How well do first-principles methods describe Ruddlesden-Popper K3Ni2F7?

### Lattice constant a
| source | value | notes |
|---|---|---|
| PBE+U | 4.065 Å | calculated |
| expt. | 4.015 Å | Sr3Ti2O7 type |

### Lattice constant c
| source | value | notes |
|---|---|---|
| PBE+U | 21.32 Å | calculated |
| expt. | 21.073 Å | Sr3Ti2O7 type |